{"compound": "Y-Mg-Ag compound YMg5Ag6", "space_group": "P2/m", "method": "r2SCAN", "plasma frequency [eV]": 4.99, "rms Fermi velocity [×10⁵ m/s]": 7.19, "resistivity times mean free path [×10⁻¹⁶ Ω m²]": 15.4, "lowest plasma frequency [eV]": 4.09, "highest plasma frequency [eV]": 5.47, "resistivity times mean free path along best axis [×10⁻¹⁶ Ω m²]": 13.6}
{"compound": "Sc-Zr-Ru compound ScZr5Ru6", "space_group": "Cmmm", "method": "r2SCAN", "plasma frequency [eV]": 4.74, "rms Fermi velocity [×10⁵ m/s]": 7.73, "resistivity times mean free path [×10⁻¹⁶ Ω m²]": 17.5, "lowest plasma frequency [eV]": 4.71, "highest plasma frequency [eV]": 4.78, "resistivity times mean free path along best axis [×10⁻¹⁶ Ω m²]": 17.3}
{"compound": "Ta-Ga-Al compound Ta2Ga2Al", "space_group": "C2/c", "method": "r2SCAN", "plasma frequency [eV]": 3.71, "rms Fermi velocity [×10⁵ m/s]": 4.53, "resistivity times mean free path [×10⁻¹⁶ Ω m²]": 16.9, "lowest plasma frequency [eV]": 3.48, "highest plasma frequency [eV]": 4.01, "resistivity times mean free path along best axis [×10⁻¹⁶ Ω m²]": 14.5}
{"compound": "Mn-Cu-Zn compound MnCu4Zn", "space_group": "C2/m", "method": "r2SCAN", "plasma frequency [eV]": 4.95, "rms Fermi velocity [×10⁵ m/s]": 6.56, "resistivity times mean free path [×10⁻¹⁶ Ω m²]": 14.2, "lowest plasma frequency [eV]": 4.42, "highest plasma frequency [eV]": 5.82, "resistivity times mean free path along best axis [×10⁻¹⁶ Ω m²]": 10.7}
{"compound": "AgIn2Te4 (silver indium telluride)", "space_group": "I-4", "method": "r²SCAN+rVV10", "plasma frequency [eV]": 2.65, "rms Fermi velocity [×10⁵ m/s]": 3.88, "resistivity times mean free path [×10⁻¹⁶ Ω m²]": 28.5, "lowest plasma frequency [eV]": 2.59, "highest plasma frequency [eV]": 2.77, "resistivity times mean free path along best axis [×10⁻¹⁶ Ω m²]": 27.1}
{"compound": "CaLaPt4", "space_group": "F-43m", "method": "r2SCAN", "plasma frequency [eV]": 4.46, "rms Fermi velocity [×10⁵ m/s]": 4.38, "resistivity times mean free path [×10⁻¹⁶ Ω m²]": 11.8}
{"compound": "Ca-Pd-Ga compound Ca4Pd2Ga3", "space_group": "C2/m", "method": "r2SCAN", "plasma frequency [eV]": 3.39, "rms Fermi velocity [×10⁵ m/s]": 4.90, "resistivity times mean free path [×10⁻¹⁶ Ω m²]": 23.1, "lowest plasma frequency [eV]": 2.91, "highest plasma frequency [eV]": 4.07, "resistivity times mean free path along best axis [×10⁻¹⁶ Ω m²]": 17.4}
{"compound": "Ca4ScPd5", "space_group": "P4/mmm", "method": "r2SCAN", "plasma frequency [eV]": 4.44, "rms Fermi velocity [×10⁵ m/s]": 6.25, "resistivity times mean free path [×10⁻¹⁶ Ω m²]": 17.0, "lowest plasma frequency [eV]": 3.91, "highest plasma frequency [eV]": 4.68, "resistivity times mean free path along best axis [×10⁻¹⁶ Ω m²]": 15.1}
{"compound": "Y3IrAl3SnGe", "space_group": "P-6", "method": "r2SCAN", "plasma frequency [eV]": 2.86, "rms Fermi velocity [×10⁵ m/s]": 5.18, "resistivity times mean free path [×10⁻¹⁶ Ω m²]": 32.1, "lowest plasma frequency [eV]": 2.69, "highest plasma frequency [eV]": 3.16, "resistivity times mean free path along best axis [×10⁻¹⁶ Ω m²]": 23.6}
{"compound": "Ca-Y-Mg compound CaYMg17", "space_group": "R3m", "method": "r2SCAN", "plasma frequency [eV]": 3.48, "rms Fermi velocity [×10⁵ m/s]": 5.33, "resistivity times mean free path [×10⁻¹⁶ Ω m²]": 22.9, "lowest plasma frequency [eV]": 3.39, "highest plasma frequency [eV]": 3.66, "resistivity times mean free path along best axis [×10⁻¹⁶ Ω m²]": 21.0}
{"compound": "NiRh6Al5", "space_group": "Cmmm", "method": "r2SCAN", "plasma frequency [eV]": 2.49, "rms Fermi velocity [×10⁵ m/s]": 3.74, "resistivity times mean free path [×10⁻¹⁶ Ω m²]": 34.9, "lowest plasma frequency [eV]": 1.80, "highest plasma frequency [eV]": 3.38, "resistivity times mean free path along best axis [×10⁻¹⁶ Ω m²]": 21.0}
{"compound": "Cs2MnI5 (cesium manganese iodide)", "space_group": "P4/mmm", "method": "r²SCAN+U+rVV10", "plasma frequency [eV]": 1.65, "rms Fermi velocity [×10⁵ m/s]": 3.70, "resistivity times mean free path [×10⁻¹⁶ Ω m²]": 73.2, "lowest plasma frequency [eV]": 1.40, "highest plasma frequency [eV]": 1.76, "resistivity times mean free path along best axis [×10⁻¹⁶ Ω m²]": 63.8}
{"compound": "La-Mg-Ir-Au compound La3Mg3IrAu2", "space_group": "P-62m", "method": "r2SCAN", "plasma frequency [eV]": 3.67, "rms Fermi velocity [×10⁵ m/s]": 4.06, "resistivity times mean free path [×10⁻¹⁶ Ω m²]": 15.5, "lowest plasma frequency [eV]": 3.18, "highest plasma frequency [eV]": 4.49, "resistivity times mean free path along best axis [×10⁻¹⁶ Ω m²]": 10.7}
{"compound": "Ca3Pd2As4 (calcium palladium arsenide)", "space_group": "C2/m", "method": "r2SCAN", "plasma frequency [eV]": 2.49, "rms Fermi velocity [×10⁵ m/s]": 4.46, "resistivity times mean free path [×10⁻¹⁶ Ω m²]": 37.4, "lowest plasma frequency [eV]": 1.31, "highest plasma frequency [eV]": 3.03, "resistivity times mean free path along best axis [×10⁻¹⁶ Ω m²]": 27.6}
{"compound": "Sr2AlSi2 (strontium aluminum silicide)", "space_group": "C2/m", "method": "r2SCAN", "plasma frequency [eV]": 2.31, "rms Fermi velocity [×10⁵ m/s]": 3.78, "resistivity times mean free path [×10⁻¹⁶ Ω m²]": 37.5, "lowest plasma frequency [eV]": 1.65, "highest plasma frequency [eV]": 2.82, "resistivity times mean free path along best axis [×10⁻¹⁶ Ω m²]": 26.3}
{"compound": "Fe3Co3Si2", "space_group": "R3m", "method": "r2SCAN", "plasma frequency [eV]": 5.12, "rms Fermi velocity [×10⁵ m/s]": 7.76, "resistivity times mean free path [×10⁻¹⁶ Ω m²]": 15.1, "lowest plasma frequency [eV]": 4.64, "highest plasma frequency [eV]": 5.34, "resistivity times mean free path along best axis [×10⁻¹⁶ Ω m²]": 13.9}
{"compound": "LaPd3Si (lanthanum palladium silicide)", "space_group": "P4mm", "method": "r2SCAN", "plasma frequency [eV]": 4.18, "rms Fermi velocity [×10⁵ m/s]": 4.81, "resistivity times mean free path [×10⁻¹⁶ Ω m²]": 15.4, "lowest plasma frequency [eV]": 3.82, "highest plasma frequency [eV]": 4.83, "resistivity times mean free path along best axis [×10⁻¹⁶ Ω m²]": 12.1}
{"compound": "SrAg7Zn5", "space_group": "Imm2", "method": "r2SCAN", "plasma frequency [eV]": 5.83, "rms Fermi velocity [×10⁵ m/s]": 8.62, "resistivity times mean free path [×10⁻¹⁶ Ω m²]": 13.0, "lowest plasma frequency [eV]": 5.64, "highest plasma frequency [eV]": 6.09, "resistivity times mean free path along best axis [×10⁻¹⁶ Ω m²]": 11.8}
{"compound": "Th2CoC (thorium cobalt carbide)", "space_group": "Cmcm", "method": "r2SCAN", "plasma frequency [eV]": 3.64, "rms Fermi velocity [×10⁵ m/s]": 4.16, "resistivity times mean free path [×10⁻¹⁶ Ω m²]": 17.1, "lowest plasma frequency [eV]": 1.36, "highest plasma frequency [eV]": 4.57, "resistivity times mean free path along best axis [×10⁻¹⁶ Ω m²]": 11.3}
{"compound": "Fe-Ni-Au compound FeNiAu", "space_group": "Imm2", "method": "r2SCAN", "plasma frequency [eV]": 6.26, "rms Fermi velocity [×10⁵ m/s]": 6.13, "resistivity times mean free path [×10⁻¹⁶ Ω m²]": 10.5, "lowest plasma frequency [eV]": 6.06, "highest plasma frequency [eV]": 6.46, "resistivity times mean free path along best axis [×10⁻¹⁶ Ω m²]": 10.2}
{"compound": "VCuSi2", "space_group": "P4/nmm", "method": "r2SCAN", "plasma frequency [eV]": 1.57, "rms Fermi velocity [×10⁵ m/s]": 2.49, "resistivity times mean free path [×10⁻¹⁶ Ω m²]": 61.4, "lowest plasma frequency [eV]": 1.47, "highest plasma frequency [eV]": 1.76, "resistivity times mean free path along best axis [×10⁻¹⁶ Ω m²]": 53.3}
{"compound": "Th-Au-Zn compound Th2Au3Zn", "space_group": "Imm2", "method": "r2SCAN", "plasma frequency [eV]": 3.88, "rms Fermi velocity [×10⁵ m/s]": 4.80, "resistivity times mean free path [×10⁻¹⁶ Ω m²]": 16.5, "lowest plasma frequency [eV]": 3.20, "highest plasma frequency [eV]": 4.75, "resistivity times mean free path along best axis [×10⁻¹⁶ Ω m²]": 11.1}
{"compound": "Nb5SnGe2 (niobium tin germanide)", "space_group": "I4/mcm", "method": "r2SCAN", "plasma frequency [eV]": 3.58, "rms Fermi velocity [×10⁵ m/s]": 4.20, "resistivity times mean free path [×10⁻¹⁶ Ω m²]": 17.1, "lowest plasma frequency [eV]": 3.31, "highest plasma frequency [eV]": 4.08, "resistivity times mean free path along best axis [×10⁻¹⁶ Ω m²]": 13.9}
{"compound": "Ag7Au3Al", "space_group": "P3m1", "method": "r2SCAN", "plasma frequency [eV]": 5.77, "rms Fermi velocity [×10⁵ m/s]": 9.17, "resistivity times mean free path [×10⁻¹⁶ Ω m²]": 14.6, "lowest plasma frequency [eV]": 5.68, "highest plasma frequency [eV]": 5.95, "resistivity times mean free path along best axis [×10⁻¹⁶ Ω m²]": 13.7}
{"compound": "Sc6SnSi2Se3", "space_group": "C2/m", "method": "r2SCAN", "plasma frequency [eV]": 2.38, "rms Fermi velocity [×10⁵ m/s]": 4.52, "resistivity times mean free path [×10⁻¹⁶ Ω m²]": 43.6, "lowest plasma frequency [eV]": 2.04, "highest plasma frequency [eV]": 2.72, "resistivity times mean free path along best axis [×10⁻¹⁶ Ω m²]": 37.4}
{"compound": "K2AgI4 (potassium silver iodide)", "space_group": "P21/m", "method": "r²SCAN+rVV10", "plasma frequency [eV]": 2.55, "rms Fermi velocity [×10⁵ m/s]": 10.3, "resistivity times mean free path [×10⁻¹⁶ Ω m²]": 77.4, "lowest plasma frequency [eV]": 0.04, "highest plasma frequency [eV]": 4.42, "resistivity times mean free path along best axis [×10⁻¹⁶ Ω m²]": 25.8}
{"compound": "Sc-Ga-Al compound Sc4Ga2Al5", "space_group": "P2/m", "method": "r2SCAN", "plasma frequency [eV]": 3.50, "rms Fermi velocity [×10⁵ m/s]": 4.18, "resistivity times mean free path [×10⁻¹⁶ Ω m²]": 18.1, "lowest plasma frequency [eV]": 2.98, "highest plasma frequency [eV]": 4.19, "resistivity times mean free path along best axis [×10⁻¹⁶ Ω m²]": 14.0}
{"compound": "LaRh2As2 (lanthanum rhodium arsenide)", "space_group": "I4/mmm", "method": "r2SCAN", "plasma frequency [eV]": 4.37, "rms Fermi velocity [×10⁵ m/s]": 4.00, "resistivity times mean free path [×10⁻¹⁶ Ω m²]": 12.1, "lowest plasma frequency [eV]": 4.06, "highest plasma frequency [eV]": 4.92, "resistivity times mean free path along best axis [×10⁻¹⁶ Ω m²]": 10.8}
{"compound": "Sc3Zr3RuTe2", "space_group": "P-62m", "method": "r2SCAN", "plasma frequency [eV]": 2.56, "rms Fermi velocity [×10⁵ m/s]": 3.57, "resistivity times mean free path [×10⁻¹⁶ Ω m²]": 28.7, "lowest plasma frequency [eV]": 1.35, "highest plasma frequency [eV]": 4.01, "resistivity times mean free path along best axis [×10⁻¹⁶ Ω m²]": 12.4}
{"compound": "Rh-Zn-In compound Rh3ZnIn2", "space_group": "P4/mmm", "method": "r2SCAN", "plasma frequency [eV]": 4.50, "rms Fermi velocity [×10⁵ m/s]": 6.84, "resistivity times mean free path [×10⁻¹⁶ Ω m²]": 20.0, "lowest plasma frequency [eV]": 3.95, "highest plasma frequency [eV]": 4.75, "resistivity times mean free path along best axis [×10⁻¹⁶ Ω m²]": 18.4}
{"compound": "Ca3Cu6Sn5", "space_group": "Immm", "method": "r2SCAN", "plasma frequency [eV]": 3.99, "rms Fermi velocity [×10⁵ m/s]": 5.65, "resistivity times mean free path [×10⁻¹⁶ Ω m²]": 19.5, "lowest plasma frequency [eV]": 3.31, "highest plasma frequency [eV]": 4.52, "resistivity times mean free path along best axis [×10⁻¹⁶ Ω m²]": 17.5}
{"compound": "Au2SnTe3 (gold tin telluride)", "space_group": "C2/m", "method": "r²SCAN+rVV10", "plasma frequency [eV]": 2.46, "rms Fermi velocity [×10⁵ m/s]": 3.94, "resistivity times mean free path [×10⁻¹⁶ Ω m²]": 34.1, "lowest plasma frequency [eV]": 1.55, "highest plasma frequency [eV]": 3.11, "resistivity times mean free path along best axis [×10⁻¹⁶ Ω m²]": 22.4}